DFT results

Within GGA-PBEsol, an Ag_Si center in high-pressure clinoenstatite (MgSiO3) (1 in 8) is found to have a calculated widest gap in the density of states around E_F of 3.437 eV and a calculated gap between the highest occupied and lowest unoccupied levels of 0.505 eV. In experiments on undoped MgSiO3 (enstatite, Pbca), the band gap is 8.8 eV (300 K, normal-incidence specular reflectance).